DFT results

Calculations on the (001) surface of PaZr2 [Cmcm] with r2SCAN+rVV10 yield a work function of 4.1 eV.
Calculations on the (010) surface of YGe2 [Cmmm] with r²SCAN yield a work function of 4.6 eV.